Q: What does r2SCAN give for Sn$_3$InGe$_{11}$C$_3$ (P1) (dopants on nearby sites)?
A: The shortest In–In distance is 2.997 Å.

Q: What does r2SCAN give for Cd$_5$InHg$_2$Zn$_4$S$_{12}$ (Cm) (dopants on nearby sites)?
A: The shortest In–In distance is 4.046 Å.

Task: estimate the r2SCAN result for Ag$_4$Cu$_2$Al$_7$In (Cm) (pair in the far arrangement).
Answer: shortest In–In distance 4.947 Å

Q: What does HSE06 give for Ga$_3$Al$_{19}$In$_2$Sb$_{24}$ (P3) (pair in the far arrangement)?
A: The shortest In–In distance is 8.482 Å.